Calculated properties

Si in the Σ11 (113) symmetric grain boundary with a [1$\bar{1}$0] tilt axis in bcc Mo, substituting for Mo, 3.04 solute atoms per nm² by r2SCAN + Landauer transport (remark: this method missed its lab check on pure metals' clean boundaries; may not be converged) => change in specific resistance relative to the clean grain boundary 0.267 fΩ m², Sharvin-corrected specific resistance 1.12 fΩ m², average reflection probability R 57.9 %, Landauer G/A 0.5143 ×10¹⁵ S/m²